At the DFT-PBEsol level, orthorhombic GdGa (Cmcm, #63) ((001)-plane biaxial strain: -0.5%) shows a net magnetic moment μ of 3.75 μ_B/atom.
According to DFT (LDA), orthorhombic MnTiO$_4$ (Cmmm, #65) ((100)-plane biaxial strain: +1.6%) has a net magnetic moment μ of 0.00 μ_B/atom.
At the DFT-PBE level, B20 manganese monosilicide ((001)-plane biaxial strain: -2.4%) shows a net magnetic moment μ of 0.45 μ_B/atom. As measured, unstrained MnSi (P213) has a saturation moment per atom of 0.2 μB (below Curie temperature).
According to DFT-PBEsol, Ba2RuSnO6 (P4/mmm, No. 123) (ε_biax = +1% in the (001) plane) (remark: doubtful) has a net magnetic moment μ of 0.15 μ_B/atom.
According to DFT-PBE, orthorhombic Fe$_4$O$_3$F$_5$ (Amm2, #38) has a net magnetic moment μ of 0.04 μ_B/atom.
According to DFT-PBE, cubic Mn$_{21}$In$_2$P$_6$ (Fm$\bar{3}$m, #225) has a net magnetic moment μ of 0.96 μ_B/atom.
At the SCAN level, hexagonal MnWP$_2$ (P$\bar{6}$m2, #187) (P = 3 GPa) shows a net magnetic moment μ of 0.00 μ_B/atom.
At the DFT-PBE level, orthorhombic VOSe (Cmmm, #65) (-3.6% [100] uniaxial strain) shows a net magnetic moment μ of 0.35 μ_B/atom.